| compound | symmetry | system | functional | remark | result |
|---|---|---|---|---|---|
| MnIrZn4 | C2/m | - | r²SCAN | - | lattice constant a 9.020 Å; lattice constant b 4.236 Å; lattice constant c 5.338 Å; density 10.26 g/cm³; mean distance to the nearest neighbour 2.494 Å; β of the conventional cell 126.2 ° |
| Nb$_2$MoSe$_6$ | C2/m, No. 12 | - | r2SCAN+D3(BJ) | - | lattice constant a 16.33 Å; lattice constant b 3.441 Å; lattice constant c 7.490 Å; density 6.386 g/cm³; mean distance to the nearest neighbour 2.534 Å; β of the conventional cell 110.9 ° |
| BaMn$_2$NP | Cmcm, No. 63 | pressure: 10 GPa | GGA-PBEsol | not the ground state | lattice constant a 4.010 Å; lattice constant b 10.40 Å; lattice constant c 6.503 Å; density 7.157 g/cm³; mean distance to the nearest neighbour 2.063 Å; shortest distance from N to its first shell of neighbours 1.784 Å |
| Zr$_3$HfO$_8$ | Pmm2, No. 25 | - | GGA-PBEsol | - | lattice constant a 3.579 Å; lattice constant b 7.155 Å; lattice constant c 5.165 Å; density 7.285 g/cm³; mean distance to the nearest neighbour 2.070 Å; shortest distance from Hf to its first shell of neighbours 2.062 Å |